Computed values

When the point defect Vac_Ga[0] in SrAg3Ga (I4mm, no. 107) (25-site supercell, all Δμ = 0 relative to the elemental phases) is calculated with PET-OMat-S (machine-learned potential), the formation energy is 0.36 eV.

When a neutral La vacancy in LaFeCoB2 (I-4m2) (25-atom cell, from the pure elements) is calculated with r2SCAN, the formation energy is 3.81 eV.

We ran HSE06+D3(BJ) on the point defect Vac_Ta[0] in TaPt2S3Se3 (P3m1, no. 156) (36-site supercell, all Δμ = 0 relative to the elemental phases) (remark: doubtful: it includes the strain energy of another functional's geometry) and found that its formation energy is 3.84 eV.

We ran HSE06 on a neutral Ir vacancy in Ca2IrSi (R3m) (28-atom cell, from the pure elements) (remark: doubtful: it includes the strain energy of another functional's geometry) and found that its formation energy is 2.28 eV.